Simulation summary

* chlorine abstraction by AlCl3* from ZrCpCl3*, yielding ZrCpCl2* + AlCl4*, on the Al termination of D0_23-ZrAl3(110): RPBE//rev-vdW-DF2 (remark: this method puts whole depositions too far uphill) ΔE<sub>rxn</sub> (species adsorbed separately) -0.08 eV
* Si2N2O (Cmc21), interstitial B, in the lowest form on its migration path: r²SCAN (remark: a rival form or path lies close; not checked against measurements) charge-state +3 relaxation volume, Fermi level pinned to the valence band edge -7.1 Å^3, relaxation volume of the defect with charge +3, electron chemical potential at the CBM 24.9 Å^3
* am-InGaZnO<sub>4</sub> with a surface OH concentration of 6.9 per nm², Zr atom (in C7H11NZr; bonded to N and 5 C, and to 3 O of the surface) of the adsorbed product of the step O-H* + O-Zr(C5H5)(NMe2)2* → (O)2Zr(C5H5)(NMe2)* + HNMe2 (earlier: ZrCp(NMe2)3 binds at O-H and loses NMe2 as HNMe2), adsorbed at a surface density of 0.86 × 10¹⁴ per cm²: r²SCAN+rVV10 (remark: one small patch, and a learned potential made the glass; the surface is metastable, as it has a lower form; the product may have lower forms) Zr–N bond length 2.42 Å, shortest Zr–C bond 2.53 Å, Zr-C bond length (max) 2.59 Å, shortest adsorbate–surface Zr–O distance 1.88 Å, largest Zr(adsorbate)–O(surface) bond distance 2.27 Å, perpendicular height above the outermost heavy atom of the adsorbate-free substrate 0.6 Å
* amorphous In-Ga-Zn oxide (In:Ga:Zn = 2:1:2), O atom (bonded to 1 In and 2 Ga; 4.00 Å from the defect) at interstitial H (charge -1; as H on metal; nearest metals Zn at 1.6 Å, Ga at 2.9 Å, In at 3.0 Å, Zn at 3.0 Å and In at 3.5 Å): LAK on r²SCAN geometries (remark: such values missed their lab check; a learned potential made the glass; usually not the lowest form at this charge) nuclear quadrupole coupling constant C_Q of ¹⁷O 4.59 MHz
* P-4m2 Si<sub>3</sub>Ge with 2.5×10²⁰ N atoms/cm³ occupying 2.08% of the Ge positions, ordered alloy, neutral dopant supercell, cell not relaxed after doping (undoped r2SCAN lattice), m site, no spin-orbit: r²SCAN (remark: not checked against measurements; another form is close in energy, and other methods may prefer it) dopant-induced VB edge shift (host-core reference) -0.012 eV, spectral weight P<sub>Km</sub>(k) of the valence band edge state 94 %, N character at the top of the valence band 0.6 %, VBM spin splitting (minority − majority) -0.007 eV, host-core-aligned shift of the conduction band minimum (CBM) with doping -0.021 eV, remaining spectral weight at the bottom of the conduction band 66 %
* Mg/W co-doped rocksalt AlN with 25% Mg and 8.33% W on the cation sites, σ = 0, single SQS configuration, Al<sub>32</sub>Mg<sub>12</sub>W<sub>4</sub>N<sub>48</sub>: HSE06 on r²SCAN+rVV10 geometries (remark: the same calculation in r2SCAN+rVV10 missed its lab check) total energy difference with respect to the wurtzite phase 71.5 meV per formula unit
* Si0.5Ge0.5(100)-(2×1), with one Cl on each dimer atom, Cl atom (in Cl2MoO2; bonded to Mo; one of 2 alike) of reacted MoO2Cl2 (turned into Cl3MoO2 (with Cl from the slab, on Si)), coverage 0.82 per nm²: r²SCAN+rVV10 (remark: one random arrangement of the alloy; other products may be lower) Cl–Mo bond length 2.29 Å, perpendicular height above the outermost heavy atom of the adsorbate-free substrate 2.2 Å
* reaction H2* → 2 H* on Si-terminated MnP-type RhSi(011) (axes b < a < c) precovered with 15.2 H per nm², surface cell area 1.58 nm²: harmonic transition-state theory on RPBE//rev-vdW-DF2 lg(k<sub>fwd</sub>/s⁻¹) at 200 °C 6.2, lg(k<sub>fwd</sub>/s⁻¹) at 300 °C 6.9, lg(k<sub>fwd</sub>/s⁻¹) at 400 °C 7.3, log10 of the site-normalized backward rate constant in s⁻¹ at unit coverages, 300 °C 12.5
* amorphous oxide of In and Ga in the atomic ratio 1:5, Ga atom (neighbours O at 1.78, 1.84, 1.88 and 1.95 Å; nearest metal Ga at 2.76 Å; 2.45 Å from the defect) at an O vacancy (charge +2; the missing O was bonded to 1 In and 2 Ga; nearest metals Ga at 2.1 Å, Ga at 2.4 Å, In at 2.5 Å, Ga at 3.6 Å and Ga at 3.6 Å): HSE06 on r²SCAN geometries (remark: such values missed their lab check; a learned potential made the glass; includes a lasting rearrangement of the glass) ⁷¹Ga C_Q 27.7 MHz, electric field gradient asymmetry parameter 0.68
* 4H-SiC (P63mc), C on Si's site next to O on C's site, 4H polytype, charge +1, spin 1/2, on the hexagonal site of C and the quasi-cubic site of Si, about Cs symmetry, nucleus: O with 3 Si at 1.83 Å, part of the defect, 2.79 Å from the atom with the most spin: HSE oxygen-17 hyperfine interaction tensor eigenvalue closest to zero -31.0 MHz, oxygen-17 hyperfine interaction tensor eigenvalue with the middle absolute value -31.1 MHz, ¹⁷O A-tensor eigenvalue of largest magnitude -35.2 MHz, core-polarization contribution to the ¹⁷O isotropic hyperfine coupling constant 0.33 MHz
* Mo(110) (clean surface), C atom (bonded to H, 2 C and Mo, and to Mo of the surface; one of 2 alike) of intact adsorbed Mo(C6H6)2, adsorbed at a surface density of 0.89 × 10¹⁴ per cm²: r²SCAN on r²SCAN+rVV10 geometries (remark: partly dissociated, with a bond stretched by over 18%) Bader atomic charge q(C) in the electronic ground state -0.28 e, Bader charge on C in the core-hole state, including the charge of the hole -1.19 e, screening electrons gained by the adsorbate with the core hole (Bader count, which overstates charge transfer) 0.90
* the reaction HCOOH* → HCOO* + H* on Ir(211) precovered with 1.6 (EtCp) per nm², 1.82 nm² cell: harmonic transition-state theory on optB88-vdW//rev-vdW-DF2 (remark: the same calculation in rev-vdW-DF2 missed its lab check on clean surfaces' barriers; any barrier to entering the layer is left out) base-10 logarithm of the reaction probability per incident gas molecule at 300 °C, if not blocked by the layer 0.0
* clean β-Si<sub>3</sub>N<sub>4</sub>(10-10) slab, O atom (bonded to C) of intact adsorbed CO, adsorbed at a surface density of 0.76 × 10¹⁴ per cm²: r²SCAN ΔSCF on r²SCAN+rVV10 geometries (remark: not checked against measurements; a bond of the surface opens) initial-state contribution to the oxygen 1s chemical shift from oxygen bonded to carbon in CO vapour -2.06 eV
* amorphous oxide with a metal composition of In:Ga:Zn = 3:2:1, O atom (bonded to 2 In and 1 Ga at 1.89 to 2.15 Å), defect-free quenched configuration #8: r²SCAN (remark: such values missed their lab check; a learned potential made the glass) nuclear quadrupole coupling constant C_Q of ¹⁷O 4.39 MHz, electric field gradient asymmetry parameter 0.32
* aqueous oxidation of the Si-Si bond of SiF3-SiF3 (a cluster model of silicon) by peracetic acid, with 3 more explicit water molecules and 1 mol dm⁻³ etchant, oxidation in more than one step, not the most favourable route found: LC-ωPBE-D3(BJ)/SMD//B3LYP-D4 (remark: this method missed its lab check) ΔG‡ at 25 °C (maximum rise in G from the reactants or any prior minimum) 44.1 kJ/mol
* (001)-oriented polar orthorhombic Hf<sub>0.5</sub>Zr<sub>0.5</sub>O<sub>2</sub> (space group Pca2_1) between short-circuited tantalum-terminated TaN(111) electrodes, 8 cation planes thick, ordered alloy, rock-salt TaN strained to fit the film, abrupt single-domain model, polarization counted from cubic fluorite, with 1/2 O removed and 1/2 N added for each outermost cation at its top interface, polarized toward the top interface: spin-polarized r²SCAN+rVV10 on geometries relaxed without spin (remark: not checked against measurements; an electrode reconstructed; an electrode reconstructed in the reference capacitor; includes any change in the interface's reconstruction) energy change from the stoichiometric interface (relative to O2 and N2 at 0 K, uncorrected) 2.30 eV per O replaced
* Cl interstitial in amorphous In-Ga-Zn-O (In:Ga:Zn = 3:1:1), site-averaged value: HSE06 (relaxed in HSE06) (remark: a learned potential made the glass; not checked against measurements; a lower hop is often missed; one hop doesn't show how mobile it is) lowest barrier to a single site-to-site hop of Cl, q = -1 1.02 eV
* WC (P-6m2), dissolved Ti, rich limits set by the pure elements or spontaneous vacancies, ignoring other compounds: r²SCAN (remark: this method missed its lab check; may not be converged with the cell's size; this route is in doubt) Q (V_W mechanism, equilibrium, W-rich, from the most stable site) 9.96 eV, activation energy for W-vacancy-mediated diffusion at equilibrium under C-rich conditions, referenced to the most stable site 9.50 eV
* O vacancy near the interface of monoclinic HfO<sub>2</sub> with its (001) face on amorphous SiO<sub>2</sub>, 6.0 Å into the amorphous SiO2 from interface 1, total charge 0, reaction: Si-Si + NH3 → Si-NH2 + H-Si: RPBE (remark: one path at one site in one model; not checked against measurements) E<sub>IS</sub> − E(site⁰) − E(NH<sub>3</sub>, gas) 0.72 eV, transition-state energy, E<sub>TS</sub>, with the bare neutral site and NH<sub>3</sub> in the gas phase as the energy zero 2.60 eV, final-state energy, E<sub>FS</sub>, with the bare neutral site and NH<sub>3</sub> in the gas phase as the energy zero 0.56 eV
* B substituting for Si at the Σ9 (221)[1-10] symmetric tilt grain boundary in diamond-cubic Si, most stable site, charge 0, one solute atom per 1.33 nm²: r²SCAN (remark: a carrier is delocalized, so it depends on the cell's size) shortest B-Si distance from the solute 2.03 Å, B solute charge from Bader analysis -1.74 e, atomic volume of the B solute (Voronoi) 14.2 Å^3
* monoclinic (P21/c) HfO2 with Ba on 3.12% of the cation sites and Ta on 6.25% of the cation sites, stress-free, one quasi-random Hf29Ta2BaO64 cell: GGA-PBEsol direction-averaged clamped-strain static permittivity 19.5, smallest principal component of the clamped static dielectric tensor 15.7, second-largest principal static permittivity at constant strain 20.5, largest principal low-frequency dielectric constant, clamped (fixed strain) 22.4
* aqueous cleavage of the Si-O bond of Si(OH)2-O in the ring Si(OH)2O(SiH2O)4 (a cluster model of SiO2) by HF with HCl, reactants plus 3 explicit H2O, preformed etchant complex conc. 1 M, associative mechanism: ωB97M-V/SMD//B3LYP-D4 (remark: this method missed its lab check; in ωB97M-V/SMD it lies below a neighboring minimum, so is no barrier from that side) free energy of the hydrogen-transfer transition state TS2 with respect to the isolated reactants at 25 °C 36.5 kJ/mol
* amorphous oxide with a metal composition of In:Ga:Zn = 1:3:6, O atom (neighbours Ga at 1.83 Å (which has 4 O), Zn at 1.98 Å (4 O), Zn at 2.02 Å (4 O), Zn at 2.27 Å (4 O); 2.4 Å from the defect) at interstitial H (charge -1; as H on metal; nearest metals Zn at 1.7 Å, Zn at 1.8 Å, Zn at 1.9 Å, Zn at 2.4 Å and Ga at 3.1 Å): r²SCAN (remark: such values missed their lab check; a learned potential made the glass; usually not the lowest form at this charge; includes a lasting rearrangement of the glass; the sign means little, as η is near 1) nuclear quadrupole coupling constant C_Q of ¹⁷O 3.26 MHz, electric field gradient asymmetry parameter 0.93
* aqueous conversion of [Ti(C5H7O2)2(H2O)2]²⁺ (octahedral, singlet, ligand bound by 4 carbonyl O) to [Ti(C5H7O2)(C5H8O2)(OH)(H2O)2]²⁺ (capped octahedral, singlet, ligand bound by 4 carbonyl O, protonated at C), balanced by liquid water; ligand, in any protonation state: acetylacetonate: ωB97M-V/SMD//B3LYP-D4 with 12 explicit outer waters and a learned potential's vibrations (remark: not checked against measurements; unsure by about 10 kJ/mol) standard Gibbs energy change at 25 °C 35.0 kJ/mol